Simulation summary

1. amorphous indium-zinc oxide (2:1 In:Zn), In atom (bonded to 6 O at 2.10 to 2.28 Å), defect-free quenched configuration #4: r2SCAN with semicore states (remark: such values missed their lab check, which had only other elements; a learned potential made the glass) ¹¹⁵In quadrupole coupling C_Q (eQV_zz/h) -180 MHz
2. amorphous indium-gallium oxide (2:1 In:Ga), In atom (bonded to 7 O; 3.94 Å from the defect) at an O vacancy holding one H (charge +1; as H on metal; the missing O was bonded to 4 In; nearest metals In at 2.0 Å, In at 2.2 Å, In at 2.3 Å, In at 2.6 Å and In at 3.6 Å): LAK on r2SCAN geometries (remark: such values missed their lab check, which had only other elements; a learned potential made the glass; the sign means little, as η is near 1) ¹¹⁵In quadrupole coupling C_Q (eQV_zz/h) -285 MHz
3. a-In–Ga–Zn–O with cation ratio In:Ga:Zn = 2:3:1, In atom (bonded to 5 O; 3.65 Å from the defect) at an O vacancy (charge +2; the missing O was bonded to 2 In and 2 Ga; nearest metals Ga at 2.1 Å, In at 2.3 Å, Ga at 2.4 Å, In at 2.7 Å and Ga at 3.3 Å): r²SCAN (remark: such values missed their lab check, which had only other elements; a learned potential made the glass) ¹¹⁵In quadrupole coupling C_Q (eQV_zz/h) 264 MHz, EFG asymmetry parameter η 0.49
4. amorphous In-Zn oxide (In:Zn = 5:1), In atom (bonded to 5 O; to 6 O without the defect; 3.08 Å from the defect) at interstitial H (charge -1; as a hydroxyl; nearest metals In at 2.6 Å, In at 2.7 Å, In at 2.7 Å, In at 3.0 Å and In at 3.1 Å): r²SCAN (remark: such values missed their lab check, which had only other elements; a learned potential made the glass; it may ionize in a larger cell; metals trap two of the electrons, and in HSE06 such forms are almost never as stable as charge +1; includes a lasting rearrangement of the glass; the sign means little, as η is near 1) ¹¹⁵In quadrupole coupling C_Q (eQV_zz/h) 182 MHz, EFG asymmetry parameter η 0.91
5. a-In–Ga–Zn–O with cation ratio In:Ga:Zn = 4:1:1, In atom (bonded to 6 O at 2.08 to 2.61 Å), defect-free quenched configuration #7: LAK on r2SCAN geometries (remark: such values missed their lab check, which had only other elements; a learned potential made the glass) ¹¹⁵In quadrupole coupling C_Q (eQV_zz/h) 262 MHz
6. amorphous indium-zinc oxide (1:2 In:Zn), In atom (bonded to 5 O; to 6 O without the defect; 3.31 Å from the defect) at an O vacancy (charge +2; the missing O was bonded to 4 Zn; nearest metals Zn at 2.0 Å, Zn at 2.4 Å, Zn at 2.8 Å, Zn at 2.8 Å and Zn at 3.1 Å): r²SCAN (remark: such values missed their lab check, which had only other elements; a learned potential made the glass; includes a lasting rearrangement of the glass; the sign means little, as η is near 1) ¹¹⁵In quadrupole coupling C_Q (eQV_zz/h) 235 MHz, EFG asymmetry parameter η 0.99
7. a-In–Ga–Zn–O with cation ratio In:Ga:Zn = 10:1:1, In atom (with a share of the trapped electrons; neighbours O at 2.15, 2.16, 2.17 and 2.39 Å; nearest metal In at 2.96 Å; 2.18 Å from the defect) at an O vacancy holding one H (charge -1; as H on metal; the missing O was bonded to 3 In; nearest metals In at 1.8 Å, In at 2.2 Å, In at 2.2 Å, In at 2.9 Å and In at 3.6 Å): HSE06 on r2SCAN geometries (remark: such values missed their lab check, which had only other elements; a learned potential made the glass; it may ionize in a larger cell; metals trap two of the electrons, and in HSE06 such forms are almost never as stable as charge +1; the sign means little, as η is near 1) ¹¹⁵In quadrupole coupling C_Q (eQV_zz/h) -186 MHz, EFG asymmetry parameter η 0.87
8. a-In–Ga–Zn–O with cation ratio In:Ga:Zn = 1:4:1, In atom (bonded to 6 O; 2.82 Å from the defect) at interstitial H (charge +1; as a hydroxyl; nearest metals Ga at 2.3 Å, In at 2.8 Å, Ga at 3.0 Å, Zn at 3.1 Å and Ga at 3.2 Å): LAK on r2SCAN geometries (remark: such values missed their lab check, which had only other elements; a learned potential made the glass; includes a lasting rearrangement of the glass) ¹¹⁵In quadrupole coupling C_Q (eQV_zz/h) 279 MHz
9. a-In–Ga–Zn–O with cation ratio In:Ga:Zn = 3:1:1, In atom (bonded to 5 O at 2.14 to 2.20 Å), defect-free quenched configuration #5: LAK on r2SCAN geometries (remark: such values missed their lab check, which had only other elements; a learned potential made the glass) ¹¹⁵In quadrupole coupling C_Q (eQV_zz/h) 202 MHz
10. a-In–Ga–Zn–O with cation ratio In:Ga:Zn = 5:1:6, In atom (bonded to 5 O; 2.46 Å from the defect) at interstitial H (charge +1; as a hydroxyl; nearest metals Zn at 2.2 Å, In at 2.5 Å, Zn at 2.5 Å, In at 2.5 Å and In at 2.6 Å): HSE06 on r2SCAN geometries (remark: such values missed their lab check, which had only other elements; a learned potential made the glass) ¹¹⁵In quadrupole coupling C_Q (eQV_zz/h) -166 MHz
11. amorphous In2O3, In atom (bonded to 5 O at 2.05 to 2.23 Å), defect-free quenched configuration #7: LAK on r2SCAN geometries (remark: such values missed their lab check, which had only other elements; a learned potential made the glass) ¹¹⁵In quadrupole coupling C_Q (eQV_zz/h) 301 MHz
12. amorphous In-Ga-Zn oxide (In:Ga:Zn = 3:2:1), In atom (bonded to 6 O; 2.81 Å from the defect) at interstitial H (charge -1; as a hydroxyl; nearest metals Ga at 2.6 Å, In at 2.7 Å, In at 2.8 Å, In at 3.0 Å and In at 3.4 Å): LAK on r2SCAN geometries (remark: such values missed their lab check, which had only other elements; a learned potential made the glass; it may ionize in a larger cell; metals trap two of the electrons, and in HSE06 such forms are almost never as stable as charge +1) ¹¹⁵In quadrupole coupling C_Q (eQV_zz/h) 247 MHz
13. amorphous In-Ga oxide (In:Ga = 3:1), In atom (bonded to 5 O; to 6 O without the defect; 3.38 Å from the defect) at interstitial H (charge -1; as a hydroxyl; nearest metals In at 2.3 Å, In at 2.4 Å, In at 2.7 Å, In at 2.9 Å and In at 2.9 Å): LAK on r2SCAN geometries (remark: such values missed their lab check, which had only other elements; a learned potential made the glass; metals trap two of the electrons, and in HSE06 such forms are almost never as stable as charge +1) ¹¹⁵In quadrupole coupling C_Q (eQV_zz/h) 185 MHz
14. amorphous InGaZnO4, In atom (bonded to 5 O and 1 H; to 5 O without the defect; 2.24 Å from the defect) at an O vacancy with one H 4.1 Å away (charge -1; as H on metal; the missing O was bonded to 2 Ga and 1 Zn; the metals nearest to the vacant site are In at 2.0 Å, In at 2.1 Å, In at 2.4 Å, Ga at 2.8 Å and Ga at 3.5 Å): r²SCAN (remark: such values missed their lab check, which had only other elements; a learned potential made the glass; it may ionize in a larger cell; metals trap two of the electrons, and in HSE06 such forms are almost never as stable as charge +1) ¹¹⁵In quadrupole coupling C_Q (eQV_zz/h) -169 MHz, EFG asymmetry parameter η 0.51
15. amorphous indium-gallium oxide (1:2 In:Ga), In atom (bonded to 6 O at 2.10 to 2.38 Å), defect-free quenched configuration #8: r2SCAN with semicore states (remark: such values missed their lab check, which had only other elements; a learned potential made the glass) ¹¹⁵In quadrupole coupling C_Q (eQV_zz/h) 304 MHz
16. amorphous indium-zinc oxide (1:3 In:Zn), In atom (bonded to 5 O; to 6 O without the defect; 2.69 Å from the defect) at an O vacancy holding two H (charge 0; as two H on metals; the missing O was bonded to 3 In and 1 Zn; nearest metals In at 1.7 Å, Zn at 2.3 Å, In at 2.4 Å, In at 2.7 Å and In at 3.6 Å): LAK on r2SCAN geometries (remark: such values missed their lab check, which had only other elements; a learned potential made the glass) ¹¹⁵In quadrupole coupling C_Q (eQV_zz/h) -234 MHz